Computed values

Q: What does r²SCAN give for an In atom (bonded to 5 O; 3.74 Å from the defect) at an O vacancy holding one H (charge +1; as H on metal; the missing O was bonded to 1 Ga and 3 Zn; nearest metals Ga at 1.8 Å, Zn at 1.9 Å, Zn at 2.9 Å, Zn at 3.1 Å and Ga at 3.3 Å) in amorphous InGaZnO4 (cooled at 3 K/ps) (remark: not checked against measurements; a learned potential made the glass; includes a lasting rearrangement of the glass; without the cell's charged background, about 0.2 eV higher per unit of positive charge; with the core hole its sign may differ)?
A: The In 1s binding energy shift in the initial-state approximation, relative to the In mean in the pristine film is 0.46 eV and the ΔE_B(In 1s, initial state) with respect to the same site in the defect-free cell is -0.04 eV.